DFT results

When an In atom (neighbours O at 2.02, 2.15, 2.18, 2.18, 2.24 and 2.25 Å; nearest metal In at 3.13 Å; 5.2 Å from the defect) at an O vacancy holding one H (charge 0; as H on metal; the missing O was bonded to 3 Ga; nearest metals Ga at 1.8 Å, In at 2.0 Å, Ga at 2.7 Å, Ga at 3.3 Å and Ga at 3.4 Å) in In-Ga-O in the amorphous phase (In:Ga at. ratio 1:1) is calculated with LAK on r2SCAN geometries (remark: not checked against measurements; a learned potential made the glass; the isotropic part lacks core polarization; this form is never the stable one in HSE06), the isotropic part of the ¹¹⁵In hyperfine tensor is 48.7 MHz, the smallest-magnitude eigenvalue of the In-115 hyperfine matrix is 46.3 MHz, the ¹¹⁵In hyperfine coupling tensor principal component (intermediate in magnitude) is 46.4 MHz and the ¹¹⁵In A-tensor principal value (largest by absolute value) is 53.5 MHz.
When the reaction Ga(CH3)2* → GaCH3* + CH3* (decomposition of an adsorbed fragment; the group's CH3 moves to a surface Ga atom that is bonded to its site, and its Ga atom bonds to a surface As atom that is two bonds from its site) at two bonded surface atoms (Ga-CH3 and As-Ga(CH3)2) on otherwise clean GaAs(110) (1.35 nm² cell) is calculated with RPBE//r2SCAN+rVV10 (remark: not checked against measurements), the ΔrE is 0.22 eV.
When the decomposition of gaseous NH₂I⁻ (loosely associated fragments) into neutral NH₂ and the I⁻ anion is calculated with ωB97M-V//ωB97X-D3(BJ) (remark: not checked against measurements), the ΔE of dissociation at 0 K is 0.35 eV.
When the reaction Rh(acac)3* → Rh(CH3C(O)CHC(CH2)O)(acac)2* + H* on Rh(111) precovered with 23.5 B per nm² (1.57 nm² cell, acac: acetylacetonate) is calculated with RPBE//rev-vdW-DF2 (remark: this method puts whole depositions too far uphill; the surface itself rearranges; the layer rearranges into a higher form than its reference, and a lower one may exist; the layer has a lower arrangement that the search missed; the search may have missed a lower arrangement of the layer), the energy of reaction with all species adsorbed separately is -1.50 eV.
We ran HSE06-D3(BJ)//r2SCAN+rVV10 on the reaction Ru(C6H6)(chd) → RuC12H14(H)* (in which its Ru-C bond parts, with what it took from the surface in brackets; Ru(C6H6)(chd) = (benzene)(1,3-cyclohexadiene)ruthenium) on H-terminated Si(100)-(2×1), one H per surface dimer atom (1.18 nm² cell) (remark: r2SCAN+rVV10 missed its lab check on barriers; a lower path may exist) and found that its reaction barrier from the adsorbed state is 1.51 eV and its transition-state level, with the zero of energy at the separated reactants is 0.80 eV.
When ZrO₂:La (Pca2₁, 6.25% cation-site substitution, 1.56% of O sites vacant for charge balance) ((111) film at -3% biaxial strain, one quasi-random Zr30La2O63 cell, single domain, axis 1 the long one and 3 along the polarization as counted from fluorite) is calculated with r2SCAN+rVV10, the frozen-ion piezoelectric constant e33 is 0.61 C/m2, the ion-relaxation contribution to e33 is -3.42 C/m2 and the clamped-ion elastic stiffness constant c33 is 452 GPa.
We ran transition-state theory on r2SCAN+rVV10 on the reaction O-H* + HfCpCl3 → O-Hf(C5H5)Cl2* + HCl (HfCpCl3 = trichloro(cyclopentadienyl)hafnium) on amorphous HfO₂ surface bearing 6.7 OH groups per nm² (1.19 nm² cell, gas at 10 Pa) (remark: this method missed its lab check on sticking probabilities; from a constrained structure, not a true saddle; one patch of a glass that a learned potential made; with estimated vibrations) and found that its log10 of the pre-exponential factor for the reaction from the adsorbed state in s⁻¹ at 250 °C is 12.5 and its log10[k(250 °C)/s⁻¹] for the adsorbed precursor state reacting is 1.7.
We ran r2SCAN+rVV10//rev-vdW-DF2 on the reaction hfac* → CHC(CF3)O* + CF3CO* on Ir(211) (hfac: hexafluoroacetylacetonate) (remark: not checked against measurements) and found that its energy of reaction with all species adsorbed separately is -0.49 eV.
We ran ωB97M-V//ωB97X-D3(BJ) on the removal of OH from gaseous LaH₂(OH) to leave LaH₂ (remark: not checked against measurements) and found that its bond dissociation energy (BDE) at 0 K is 5.52 eV.
We ran r2SCAN+rVV10 on the band of the bend of SiH bonded to two C and Si (the higher in wavenumber of 2 such; one mode per cell) at the reacting site after the step C2H2(g) → C2H2* (at the two atoms of one dimer (bare Si and bare Si)) on otherwise H-covered 3C-SiC(001)-2×1 (1.5 nm² cell) (remark: the product may have lower forms; less sure, as it couples to atoms that were held) and found that its vibrational frequency in the harmonic approximation is 757 cm-1 and its harmonic frequency ω of the deuterated analog (D for H) is 564 cm-1.
We ran ωB97M-V//ωB97X-D3(BJ) on the gas-phase ion-pair formation e⁻ + Mo(NtBu)F2 → Mo(NtBu)F⁺ + F⁻ + e⁻ (remark: not checked against measurements) and found that its thermochemical onset at 0 K is 9.50 eV.
We ran DFT (LDA) on rutile SnO2 (stress-free, space group P42/mnm, the ideal rutile cell's axes a ≤ b, single domain at 0 K and fixed strain) (remark: the same calculation in r2SCAN+rVV10 missed its lab check) and found that its static εr (E ∥ a) is 12.9, its total (electronic + ionic) dielectric constant along b is 12.9 and its c-axis static dielectric constant is 10.0.